- Sr3LiIn2 (space group P2/m, monoclinic): r2SCAN meta-GGA length of lattice vector a 5.771 angstrom, unit-cell parameter b 4.092 angstrom, cell length c 9.208 angstrom, mass density 4.016 g/cc, ⟨d_NN⟩ 3.506 angstrom, mean separation ⟨d⟩ between lithium and its 14 closest neighbors 3.788 angstrom
- AuSn2 (space group C2/c), Bi substituting for Sn, 1 in 16: HSE06 hybrid DFT DOS near E_F (about ±0.4 eV) 0.380 states/eV per atom
- V2TiMoO8 (space group Cmm2, orthorhombic), sulfur dopant on an oxygen site (site 3 of 4), 1 out of 16: DFT (PBEsol) DOS near E_F (about ±0.4 eV) 0.483 states/eV per atom, spin polarization ratio near the Fermi energy 40.47 %, total spin moment m_s of the cell 5.893 μ_B, max. atomic spin moment m_s 1.220 μ_B
- RbScO2 (space group I-42d, tetragonal), (110) surface, 4.2 Å slab: DFT (PBEsol) theoretical band-gap energy 2.62 eV
- In5Sn (space group R32, rhombohedral): HSEsol theoretical band-gap energy 0.00 eV
- Sr2Ir2Sn (space group C2/c, monoclinic), (100) surface, 9.9 Å slab: r2SCAN meta-GGA WF 2.99 eV
- Zr3Rh2PdAlIn2 (space group Amm2): HSE06 hybrid DFT DOS near E_F (about ±0.4 eV) 0.388 states/eV per atom
- Mg3Y3PtPd2 (space group P-62m), (10-10) surface, 19.0 Å film: WC (remark: doubtful: it includes the strain energy of another functional's geometry) E_surf 1.36 J m-2
- B2 NiAl, tungsten dopant on an aluminum site, 1 out of 16: DFT (PBEsol) DOS near E_F (about ±0.4 eV) 0.531 states/eV per atom
- La2NiAu2 (space group C2/m, monoclinic), (010) surface, 8.0 Å slab: WC (remark: doubtful: it includes the strain energy of another functional's geometry) E_surf 1.36 J m-2
- V2RhGa (space group I4/mmm, tetragonal), (100) surface, 6.2 Å slab: r2SCAN meta-GGA ⟨d_NN⟩ 2.501 angstrom, separation of the film's two opposite outermost atomic planes 4.343 angstrom, minimum interatomic distance 2.434 angstrom
- Ta2NbFe8Ga (space group P3m1, trigonal), neutral tantalum vacancy (next to 12 Fe, 1 Ga and 3 Nb), simulation box of 36 atoms: DFT (PBEsol) (remark: doubtful) DOS near E_F (about ±0.4 eV) 1.096 states/eV per atom, spin polarization ratio near the Fermi energy -2.66 %, max. atomic spin moment m_s 1.565 μ_B
- Hf3Sb (space group I-4, tetragonal), (110) surface, 15.7 Å slab: r2SCAN meta-GGA E_surf 1.51 J m-2
- MoCo2Pt, thin film exposing the (100) face, film thickness ~7 Å: DFT (PBEsol) WF 4.96 eV
- BaInAgSSe2 (space group Cmcm): HSE06 hybrid DFT orientationally averaged effective hole mass (harmonic average) 0.760 m_e
- AgCu7 (space group P2/m, monoclinic), lithium dopant on a copper site (site 5 of 5), 1 out of 28: DFT (PBEsol) DOS near E_F (about ±0.4 eV) 0.293 states/eV per atom
- Cr2Co2Ni3Pt (space group Fmmm, orthorhombic): r2SCAN meta-GGA DOS near E_F (about ±0.4 eV) 1.084 states/eV per atom, spin polarization ratio near the Fermi energy 28.16 %, max. atomic spin moment m_s 2.431 μ_B
- Ga8PAs6Sb (space group Cm, monoclinic): TM (remark: doubtful: it includes the strain energy of another functional's geometry) E_form -0.27 eV/atom
- MgSiO3 ilmenite, yttrium dopant on a magnesium site, 1 out of 8: DFT (PBEsol) (remark: doubtful) total spin moment m_s of the cell 0.481 μ_B, max. atomic spin moment m_s 0.163 μ_B
- BaLa3 (space group P4/mmm, tetragonal), (110) surface, 13.1 Å slab: HSE06 hybrid DFT WF 2.49 eV
- Sr2Bi2O2Se3 (space group C2/m, monoclinic), (010) surface, 8.1 Å slab: DFT (PBEsol) E_surf 0.58 J m-2
- LiCa2Y3S6 (space group C2/m, monoclinic): SG4 mean atomic volume 20.6 Å3/atom
- La14InSn (space group P4/mmm), neutral La vacancy (site 1 of 5), 32-atom cell, from the pure elements: PET-MAD-S 1.6 (machine-learned potential) defect formation energy 1.07 eV
- VWSn (space group I4/mmm), (101) surface, 6.2 Å film: DFT (PBEsol) WF 3.90 eV